DFT results

tetragonal Pd3PtAg2Ga2 (I4mm, No. 107) was studied in r2SCAN, where its volume equals 15.2 Å³/atom.
hexagonal SrCuSi (P6_3/mmc, No. 194) was studied in PBEsol, where its density of states within about 0.2 eV of the Fermi level equals 0.699 states/eV per atom.